* In2Al (P-3, trigonal): r2SCAN enthalpy of formation 0.0 eV per atom
* Fe9Co4 (I4/m), (110) surface: r2SCAN electron work function 4.0 eV
* LaAl2PBr6 (Ccce, orthorhombic): r²SCAN+rVV10 enthalpy of formation -1.4 eV per atom
* TiNbNi2 (Pm, monoclinic): r2SCAN V/N 14 A^3/atom